DFT results

crystal & space group & system & functional & remark & result \\
\hline
orthorhombic Y$_{2}$Pt(010) surface & #62 & - & DFT (r2SCAN) & - & workfunction 3.14 eV \\
Mg3Ge2O5(OH)4 & P31m & - & r²SCAN+rVV10 & - & E$_{ST}$(h⁺) 0.88 eV; self-trapped hole level depth 2.32 eV \\
rhombohedral Ra$_{2}$CeOsO$_{6}$ & #166 & - & DFT (r2SCAN) & the magnetic order is undecided & largest atomic magnetic moment 0.91 μB; net magnetization 0.00 T \\
trigonal La$_{2}$TeO$_{6}$ (lanthanum orthotellurate) & #150 & - & r²SCANh & - & net magnetic moment μ 0.00 μ_B/atom \\
monoclinic Cu$_{2}$TiO$_{3}$ & #12 & - & r²SCAN+U & - & V/N 11.5 Å3/atom \\
cubic nickel rhodite(101) surface & - & on: cation & r²SCAN+U & with the H2O split & energy of adsorption of H$_{2}$O at a metal or metalloid ion site -1.50 eV; ΔΔE_ads(H$_{2}$O − NH$_{3}$) at a metal/metalloid ion site 0.07 eV \\
rhombohedral Ga$_{2}$O$_{3}$ (gallium oxide) & #166 & - & DD-r²SCANH with spin-orbit coupling & - & E$_{g}$^dir − E$_{g}$ (DD-r2SCANH) 0.31 eV \\
monoclinic CuPtS$_{2}$ & #10 & - & DFT (r2SCAN) & - & theoretical band-gap energy 0.00 eV \\